Calculated properties

Cd5SSe4 [I-4m2], (100) surface, 4.3 Å film | r2SCAN meta-GGA | electron affinity 3.71 eV
Sn₂In₄Ag₃Au₃Pd₃ [R3] | DFT (PBEsol) | density of states N(E) averaged over approximately E_F ± 0.4 eV 0.322 states/eV per atom
Zr₃HfN₂ [Cmmm], neutral N vacancy (V_N) (site 3 of 3), relative to the pure elements, supercell of 24 atoms | r2SCAN meta-GGA | E_f 4.32 eV
SrCa3Ge2 [Pmc21] | DFT (PBEsol) | m_e* 0.19 m₀
Ti2Ge [I4/mmm] | OFR2 | density of states N(E) averaged over approximately E_F ± 0.4 eV 0.981 states/eV per atom
Mg2SiO4 [Fddd], (010) surface, 11.6 Å film | DFT (PBEsol) | ionisation energy 7.28 eV
AuBa₂O₂Br [R-3m] | DFT (PBEsol) | m_e* 0.62 m₀
HfLi₂TeO₆ [R3], neutral Hf vacancy (V_Hf), periodic cell with 70 atoms | r2SCAN meta-GGA | average nearest-neighbor outward relaxation at the defect site 0.132 angstrom | maximum host-atom displacement Δr_max 0.687 angstrom
Ga₄N₃As [Pm], neutral Ga vacancy (V_Ga) (site 2 of 4), periodic cell with 32 atoms | DFT (PBEsol) | density of states N(E) averaged over approximately E_F ± 0.4 eV 0.205 states/eV per atom
GaAlAsSb [Cm], (010) surface, 5.3 Å film | HSE03 (remark: doubtful: it includes the strain energy of another functional's geometry) | γ_surf 0.18 J m⁻²
RhFe₂Ti, (110)-cut slab, thickness ≈ 8 Å | MS-B86bl (remark: doubtful) | E_vac − E_F 4.37 eV
Pu2Ni2Sn [P4/mbm], (100) surface, 3.5 Å film | r2SCAN meta-GGA (remark: not the ground state) | magnetic moment 2.22 μB/atom